| formula | theory | remark | result |
|---|---|---|---|
| a-Si0.63B0.37O1.81 | r²SCAN with HSE06's shift | a learned potential made the glass | calculated Tauc gap 8.31 eV; refractive index at 633 nm 1.460 |
| amorphous Si68Ca25K7 oxide | r²SCAN with HSE06's shift | a learned potential made the glass | calculated Tauc gap 6.42 eV; refractive index at 633 nm 1.553 |
| a-Te0.52Se0.32Ge0.16 | r²SCAN with HSE06's shift | a learned potential made the glass; this method failed a lab check: Tauc gap, between like materials | calculated Tauc gap 0.715 eV |
| amorphous aluminum yttrium silicon oxynitride (Y/(Al+Y+Si) = 0.28, Si/(Al+Y+Si) = 0.09, N/(N+O) = 0.29) | r²SCAN with HSE06's shift | a learned potential made the glass | calculated Tauc gap 4.56 eV; refractive index at 633 nm 1.890 |
| amorphous silicon boron oxynitride (B/(Si+B) = 0.4, N/(N+O) = 0.22) | r²SCAN with HSE06's shift | a learned potential made the glass | calculated Tauc gap 5.85 eV; refractive index at 633 nm 1.578 |
| amorphous silicon aluminum zirconium oxynitride (Al/(Si+Al+Zr) = 0.37, Zr/(Si+Al+Zr) = 0.25, N/(N+O) = 0.33) | r²SCAN with HSE06's shift | a learned potential made the glass | calculated Tauc gap 4.03 eV; refractive index at 633 nm 1.954 |
| amorphous silicon zirconium oxynitride (Zr/(Si+Zr) = 0.06, N/(N+O) = 0.77) | r²SCAN with HSE06's shift | a learned potential made the glass | calculated Tauc gap 3.96 eV; refractive index at 633 nm 1.990 |
| amorphous silicon oxynitride (N/(N+O) = 0.28) | r²SCAN with HSE06's shift | a learned potential made the glass | calculated Tauc gap 5.53 eV; refractive index at 633 nm 1.642 |
| a-B0.64P0.14Mg0.13Si0.09O1.62 | r²SCAN with HSE06's shift | a learned potential made the glass | calculated Tauc gap 7.53 eV; refractive index at 633 nm 1.499 |
| a-Sb0.4Se0.32Te0.28 | r²SCAN with HSE06's shift | a learned potential made the glass; this method failed a lab check: Tauc gap, between like materials | calculated Tauc gap 0.934 eV |
| amorphous Ge37As16S25Se22 | r²SCAN with HSE06's shift | a learned potential made the glass; this method failed a lab check: Tauc gap, between like materials | calculated Tauc gap 1.08 eV |
| a-Si0.76Na0.24O1.64 | r²SCAN with HSE06's shift | a learned potential made the glass | calculated Tauc gap 6.44 eV; refractive index at 633 nm 1.492 |
| a-Se0.46Sb0.27Ge0.15Si0.12 | r²SCAN with HSE06's shift | a learned potential made the glass; this method failed a lab check: Tauc gap, between like materials | calculated Tauc gap 0.973 eV |
| a-Hf0.67Al0.27Zr0.06O1.86 | r²SCAN with HSE06's shift | a learned potential made the glass | calculated Tauc gap 5.48 eV; refractive index at 633 nm 2.039 |
| amorphous hafnium strontium aluminum silicon oxynitride (Sr/(Hf+Sr+Al+Si) = 0.33, Al/(Hf+Sr+Al+Si) = 0.1, Si/(Hf+Sr+Al+Si) = 0.1, N/(N+O) = 0.3) | r²SCAN with HSE06's shift | a learned potential made the glass | calculated Tauc gap 3.87 eV; refractive index at 633 nm 2.039 |
| amorphous silicon aluminum oxynitride (Al/(Si+Al) = 0.07, N/(N+O) = 0.91) | r²SCAN with HSE06's shift | a learned potential made the glass | calculated Tauc gap 4.73 eV; refractive index at 633 nm 1.997 |